Computed values

Task: estimate the PW6B95-D3(BJ) on a saddle from the learned potential OrbMol-v2 result for the oxo-transfer reaction Ru(C6H6) + N2O → RuO(C6H6) + N2 in the gas phase (remark: not checked against measurements; DFT didn't confirm this saddle).
Answer: transition-state electronic energy relative to the separated reactants (triplet path, step 1 of 2) -9.6 kJ/mol

Task: estimate the r2SCAN-D4 on a saddle from the learned potential OrbMol-v2 result for the gas-phase oxidative-addition pathway from W(CO)5 + SiH4 to WH(SiH3)(CO)5 (remark: not checked against measurements; DFT didn't confirm this saddle).
Answer: transition-state electronic energy relative to the separated reactants (singlet path, step 2 of 2) -88.0 kJ/mol